LAK on r2SCAN geometries gives an O atom (bonded to 3 In at 2.03 to 2.11 Å) in amorphous In-Ga oxide (In:Ga = 2:1) (defect-free, quenched sample 4) (remark: such values missed their lab check; a learned potential made the glass) a ¹⁷O NMR quadrupolar coupling parameter C_Q of 4.07 MHz.

LAK on r2SCAN geometries predicts that an O atom (bonded to 1 In and 2 Ga; 2.90 Å from the defect) at an O vacancy holding one H (charge +1; as H on metal; the missing O was bonded to 2 In and 2 Ga; nearest metals Ga at 1.9 Å, In at 2.3 Å, Ga at 2.4 Å, In at 2.5 Å and Ga at 3.4 Å) in amorphous In-Ga mixed oxide with a molar In-to-Ga ratio of 3:1 (remark: such values missed their lab check; a learned potential made the glass; the structure isn't a minimum in HSE06; includes a lasting rearrangement of the glass) has a ¹⁷O NMR quadrupolar coupling parameter C_Q of 3.46 MHz.

r2SCAN meta-GGA gives an O atom (bonded to 2 Ga and 1 Zn; 3.24 Å from the defect) at interstitial H (charge -1; as a hydroxyl; nearest metals Ga at 2.4 Å, Zn at 2.5 Å, Zn at 2.5 Å, Ga at 2.6 Å and Ga at 2.7 Å) in amorphous Ga-Zn mixed oxide with a molar Ga-to-Zn ratio of 5:1 (remark: such values missed their lab check; a learned potential made the glass; metals trap two of the electrons; includes a lasting rearrangement of the glass) a ¹⁷O NMR quadrupolar coupling parameter C_Q of 3.73 MHz and an EFG tensor asymmetry of 0.86.

LAK on r2SCAN geometries gives an O atom (bonded to 4 In; 2.55 Å from the defect) at interstitial H (charge -1; as H on metal; nearest metals In at 1.8 Å, In at 2.1 Å, In at 2.8 Å, In at 3.1 Å and In at 3.2 Å) in amorphous In-Zn mixed oxide with a molar In-to-Zn ratio of 5:1 (remark: such values missed their lab check; a learned potential made the glass; usually not the lowest form at this charge) a ¹⁷O NMR quadrupolar coupling parameter C_Q of -2.09 MHz.

r2SCAN meta-GGA predicts that an O atom (bonded to 3 In and 1 Ga; 3.89 Å from the defect) at interstitial H (charge -1; as a hydroxyl; nearest metals In at 2.3 Å, Zn at 2.3 Å, Zn at 2.6 Å, In at 2.7 Å and In at 2.8 Å) in amorphous In-Ga-Zn oxide (In:Ga:Zn = 3:1:1) (remark: such values missed their lab check; a learned potential made the glass; it may ionize in a larger cell; metals trap two of the electrons, and in HSE06 such forms are almost never as stable as charge +1) has a ¹⁷O NMR quadrupolar coupling parameter C_Q of 2.21 MHz and an EFG tensor asymmetry of 0.13.

HSE06 on r2SCAN geometries gives an O atom (bonded to 2 Ga and 1 Zn; 2.85 Å from the defect) at an O vacancy (charge +2; the missing O was bonded to 1 In and 3 Ga; nearest metals In at 2.0 Å, Ga at 2.3 Å, Ga at 2.3 Å, Ga at 2.6 Å and Ga at 3.4 Å) in amorphous In-Ga-Zn oxide (In:Ga:Zn = 1:2:1) (remark: such values missed their lab check; a learned potential made the glass; includes a lasting rearrangement of the glass) a ¹⁷O NMR quadrupolar coupling parameter C_Q of 5.69 MHz.

r2SCAN meta-GGA predicts that an O atom (bonded to 1 In and 3 Zn; 3.86 Å from the defect) at interstitial H (charge +1; as a hydroxyl; nearest metals Zn at 2.4 Å, Zn at 2.5 Å, Zn at 2.5 Å, Zn at 2.7 Å and In at 3.2 Å) in amorphous In-Ga-Zn oxide (In:Ga:Zn = 1:1:4) (remark: such values missed their lab check; a learned potential made the glass; the sign means little, as η is near 1) has a ¹⁷O NMR quadrupolar coupling parameter C_Q of -1.00 MHz and an EFG tensor asymmetry of 0.94.

r2SCAN meta-GGA predicts that an O atom (bonded to 4 Zn; 3.02 Å from the defect) at two interstitial H from a split H2 (charge 0; as one H on metal and a hydroxyl; the metals nearest to either H are Zn at 1.6 Å, Zn at 1.7 Å, In at 2.6 Å, Zn at 2.6 Å and In at 2.6 Å) in amorphous In-Zn mixed oxide with a molar In-to-Zn ratio of 2:1 (remark: such values missed their lab check; a learned potential made the glass) has a ¹⁷O NMR quadrupolar coupling parameter C_Q of 1.07 MHz and an EFG tensor asymmetry of 0.16.

HSE06 on r2SCAN geometries predicts that an O atom (bonded to 2 In and 1 Ga; 3.79 Å from the defect) at interstitial H (charge -1; as a hydroxyl; nearest metals In at 2.5 Å, In at 2.5 Å, Ga at 2.5 Å, Ga at 2.6 Å and In at 2.6 Å) in amorphous In-Ga oxide (In:Ga = 1:2) (remark: such values missed their lab check; a learned potential made the glass; metals trap two of the electrons, and in HSE06 such forms are almost never as stable as charge +1) has a ¹⁷O NMR quadrupolar coupling parameter C_Q of 5.19 MHz.

HSE06 on r2SCAN geometries predicts that an O atom (bonded to 1 Ga and 3 Zn; 3.33 Å from the defect) at an O vacancy with one H 2.5 Å away (charge -1; as H on metal; the missing O was bonded to 2 Ga and 1 Zn; the metals nearest to the vacant site are Ga at 1.4 Å, Zn at 1.6 Å, Ga at 2.9 Å, Ga at 3.4 Å and Zn at 3.4 Å) in amorphous indium gallium zinc oxide with an atomic ratio of In:Ga:Zn = 2:3:1 (remark: such values missed their lab check; a learned potential made the glass; metals trap two of the electrons, and in HSE06 such forms are almost never as stable as charge +1) has a ¹⁷O NMR quadrupolar coupling parameter C_Q of 2.39 MHz.

r2SCAN meta-GGA gives an O atom (bonded to 3 Ga; 2.79 Å from the defect) at an O vacancy (charge +2; the missing O was bonded to 2 Ga and 1 Zn; nearest metals Ga at 2.1 Å, Ga at 2.4 Å, Ga at 2.8 Å, Ga at 3.0 Å and Zn at 3.2 Å) in amorphous indium gallium zinc oxide with an atomic ratio of In:Ga:Zn = 1:4:1 (remark: such values missed their lab check; a learned potential made the glass) a ¹⁷O NMR quadrupolar coupling parameter C_Q of 5.62 MHz and an EFG tensor asymmetry of 0.55.

LAK on r2SCAN geometries predicts that an O atom (bonded to 2 In, 1 Ga and 1 Zn; 3.04 Å from the defect) at interstitial H (charge -1; as H on metal; nearest metals In at 1.8 Å, Zn at 2.7 Å, In at 2.9 Å, In at 3.3 Å and Ga at 3.3 Å) in amorphous indium gallium zinc oxide with an atomic ratio of In:Ga:Zn = 10:1:1 (remark: such values missed their lab check; a learned potential made the glass; the structure isn't a minimum in HSE06; usually not the lowest form at this charge) has a ¹⁷O NMR quadrupolar coupling parameter C_Q of 1.27 MHz.

r2SCAN meta-GGA gives an O atom (bonded to 4 In; 3.93 Å from the defect) at an O vacancy holding two H (charge 0; as two H on metals; the missing O was bonded to 3 In and 1 Zn; nearest metals In at 2.2 Å, Zn at 2.2 Å, In at 2.3 Å, In at 2.5 Å and Ga at 3.2 Å) in amorphous In-Ga-Zn oxide (In:Ga:Zn = 4:1:1) (remark: such values missed their lab check; a learned potential made the glass) a ¹⁷O NMR quadrupolar coupling parameter C_Q of 2.22 MHz and an EFG tensor asymmetry of 0.58.

r2SCAN with semicore states gives an O atom (bonded to 2 Ga and 1 Zn at 1.81 to 1.92 Å) in amorphous Ga-Zn mixed oxide with a molar Ga-to-Zn ratio of 2:1 (defect-free quenched configuration #5) (remark: such values missed their lab check; a learned potential made the glass) a ¹⁷O NMR quadrupolar coupling parameter C_Q of 5.32 MHz.

LAK on r2SCAN geometries gives an O atom (bonded to 4 Zn; 3.28 Å from the defect) at an O vacancy (charge 0; the missing O was bonded to 2 Ga and 1 Zn; nearest metals Ga at 1.5 Å, Ga at 1.5 Å, Zn at 2.1 Å, Zn at 3.0 Å and Zn at 3.4 Å) in amorphous Ga-Zn mixed oxide with a molar Ga-to-Zn ratio of 1:5 (remark: such values missed their lab check; a learned potential made the glass) a ¹⁷O NMR quadrupolar coupling parameter C_Q of 2.06 MHz.

HSE06 on r2SCAN geometries predicts that an O atom (bonded to 1 In and 3 Zn; 3.09 Å from the defect) at interstitial H (charge +1; as a hydroxyl; nearest metals Zn at 2.4 Å, Zn at 2.4 Å, Zn at 2.5 Å, Zn at 2.6 Å and In at 2.8 Å) in amorphous In-Zn mixed oxide with a molar In-to-Zn ratio of 1:2 (remark: such values missed their lab check; a learned potential made the glass) has a ¹⁷O NMR quadrupolar coupling parameter C_Q of 3.44 MHz.

r2SCAN meta-GGA gives an O atom (bonded to 1 Ga and 2 Zn; 3.29 Å from the defect) at an O vacancy with one H 3.9 Å away (charge -1; as H on metal; the missing O was bonded to 4 Zn; the metals nearest to the vacant site are Zn at 1.6 Å, Zn at 1.8 Å, Zn at 1.9 Å, Zn at 2.1 Å and Zn at 2.9 Å) in amorphous Ga-Zn mixed oxide with a molar Ga-to-Zn ratio of 1:2 (remark: such values missed their lab check; a learned potential made the glass; it may ionize in a larger cell; metals trap two of the electrons, and in HSE06 such forms are almost never as stable as charge +1) a ¹⁷O NMR quadrupolar coupling parameter C_Q of -5.78 MHz and an EFG tensor asymmetry of 0.86.

HSE06 on r2SCAN geometries gives an O atom (bonded to 2 Ga and 1 Zn; 1.47 Å from the defect) at an O vacancy (charge +2; the missing O was bonded to 3 Ga; nearest metals Ga at 1.8 Å, Ga at 2.2 Å, Ga at 2.5 Å, Zn at 2.9 Å and Zn at 3.8 Å) in amorphous Ga-Zn oxide (Ga:Zn = 1:1) (remark: such values missed their lab check; a learned potential made the glass; includes a lasting rearrangement of the glass) a ¹⁷O NMR quadrupolar coupling parameter C_Q of -5.80 MHz.

LAK on r2SCAN geometries predicts that an O atom (bonded to 2 In and 2 Zn; 2.74 Å from the defect) at an O vacancy holding one H (charge -1; as H on metal; the missing O was bonded to 1 In, 1 Ga and 2 Zn; nearest metals In at 1.6 Å, Ga at 1.6 Å, Zn at 2.5 Å, Ga at 2.9 Å and Zn at 2.9 Å) in amorphous In-Ga-Zn oxide (In:Ga:Zn = 1:1:2) (remark: such values missed their lab check; a learned potential made the glass; metals trap two of the electrons, and in HSE06 such forms are almost never as stable as charge +1) has a ¹⁷O NMR quadrupolar coupling parameter C_Q of 1.43 MHz.

r2SCAN with semicore states gives an O atom (bonded to 4 Zn at 1.95 to 2.05 Å) in amorphous In-Zn mixed oxide with a molar In-to-Zn ratio of 1:5 (defect-free quenched configuration #5) (remark: such values missed their lab check; a learned potential made the glass) a ¹⁷O NMR quadrupolar coupling parameter C_Q of -1.98 MHz.

LAK on r2SCAN geometries gives an O atom (bonded to 2 In, 1 Ga and 1 Zn; 2.80 Å from the defect) at an O vacancy (charge 0; the missing O was bonded to 3 In and 1 Zn; nearest metals In at 1.9 Å, Zn at 1.9 Å, In at 2.1 Å, In at 3.2 Å and Zn at 3.5 Å) in amorphous indium gallium zinc oxide with an atomic ratio of In:Ga:Zn = 3:2:1 (remark: such values missed their lab check; a learned potential made the glass; it may ionize in a larger cell; the sign means little, as η is near 1) a ¹⁷O NMR quadrupolar coupling parameter C_Q of 1.51 MHz.

LAK on r2SCAN geometries gives an O atom (bonded to 1 In, 1 Ga and 2 Zn; 3.34 Å from the defect) at interstitial H (charge +1; as a hydroxyl; nearest metals In at 2.5 Å, Zn at 2.5 Å, Zn at 2.5 Å, Ga at 2.8 Å and Zn at 3.1 Å) in amorphous form of InGaZnO₄ (remark: such values missed their lab check; a learned potential made the glass) a ¹⁷O NMR quadrupolar coupling parameter C_Q of 2.58 MHz.

r2SCAN meta-GGA predicts that an O atom (bonded to 3 In and 1 Zn; 3.51 Å from the defect) at interstitial H (charge +1; as a hydroxyl; nearest metals In at 2.5 Å, In at 2.6 Å, In at 2.7 Å, Ga at 2.7 Å and Zn at 3.0 Å) in amorphous indium gallium zinc oxide with an atomic ratio of In:Ga:Zn = 5:1:6 (remark: such values missed their lab check; a learned potential made the glass) has a ¹⁷O NMR quadrupolar coupling parameter C_Q of 3.69 MHz and an EFG tensor asymmetry of 0.11.

HSE06 on r2SCAN geometries predicts that an O atom (bonded to 2 In and 1 Ga; 2.74 Å from the defect) at interstitial H (charge -1; as H on metal; nearest metals Ga at 1.7 Å, In at 1.8 Å, Ga at 2.7 Å, In at 3.1 Å and Ga at 3.3 Å) in amorphous In-Ga mixed oxide with a molar In-to-Ga ratio of 1:1 (remark: such values missed their lab check; a learned potential made the glass; usually not the lowest form at this charge; includes a lasting rearrangement of the glass) has a ¹⁷O NMR quadrupolar coupling parameter C_Q of 5.63 MHz.

r2SCAN meta-GGA gives an O atom (bonded to 1 In and 2 Ga; 3.03 Å from the defect) at an O vacancy with one H 2.5 Å away (charge -1; as H on metal; the missing O was bonded to 2 In, 1 Ga and 1 Zn; the metals nearest to the vacant site are In at 1.8 Å, In at 1.9 Å, Ga at 2.3 Å, Zn at 2.5 Å and Zn at 3.7 Å) in amorphous In-Ga-Zn oxide (In:Ga:Zn = 1:3:2) (remark: such values missed their lab check; a learned potential made the glass; metals trap two of the electrons, and in HSE06 such forms are almost never as stable as charge +1) a ¹⁷O NMR quadrupolar coupling parameter C_Q of 5.66 MHz and an EFG tensor asymmetry of 0.35.

LAK on r2SCAN geometries predicts that an O atom (bonded to 2 Ga at 1.81 to 1.83 Å) (the lower in coupling of 2 such) in amorphous In-Ga mixed oxide with a molar In-to-Ga ratio of 1:5 (defect-free quenched configuration #6) (remark: such values missed their lab check; a learned potential made the glass; the sign means little, as η is near 1) has a ¹⁷O NMR quadrupolar coupling parameter C_Q of -4.43 MHz.

LAK on r2SCAN geometries gives an O atom (bonded to 3 Zn at 1.86 to 1.89 Å) in amorphous indium gallium zinc oxide with an atomic ratio of In:Ga:Zn = 1:3:6 (defect-free quenched configuration #7) (remark: such values missed their lab check; a learned potential made the glass) a ¹⁷O NMR quadrupolar coupling parameter C_Q of 4.17 MHz.

r2SCAN meta-GGA predicts that an O atom (bonded to 3 Ga; 2.56 Å from the defect) at an O vacancy (charge +2; the missing O was bonded to 3 Ga; nearest metals Ga at 2.4 Å, Ga at 2.7 Å, Ga at 2.8 Å, Ga at 3.0 Å and Ga at 3.0 Å) in amorphous form of Ga₂O₃ (remark: such values missed their lab check; a learned potential made the glass) has a ¹⁷O NMR quadrupolar coupling parameter C_Q of 3.53 MHz and an EFG tensor asymmetry of 0.06.

r2SCAN meta-GGA gives an O atom (bonded to 1 In and 3 Zn; 3.17 Å from the defect) at an O vacancy holding two H (charge 0; as two H on metals; the missing O was bonded to 3 In and 1 Zn; nearest metals In at 2.0 Å, In at 2.1 Å, Zn at 2.5 Å, In at 2.6 Å and Zn at 3.2 Å) in amorphous indium gallium zinc oxide with an atomic ratio of In:Ga:Zn = 2:1:3 (remark: such values missed their lab check; a learned potential made the glass) a ¹⁷O NMR quadrupolar coupling parameter C_Q of -2.63 MHz and an EFG tensor asymmetry of 0.21.

r2SCAN meta-GGA predicts that an O atom (bonded to 4 Zn; 3.55 Å from the defect) at an O vacancy (charge 0; the missing O was bonded to 4 Zn; nearest metals Zn at 1.6 Å, Zn at 1.8 Å, Zn at 1.9 Å, Zn at 2.1 Å and Zn at 3.5 Å) in amorphous In-Zn mixed oxide with a molar In-to-Zn ratio of 1:3 (remark: such values missed their lab check; a learned potential made the glass) has a ¹⁷O NMR quadrupolar coupling parameter C_Q of -2.83 MHz and an EFG tensor asymmetry of 0.62.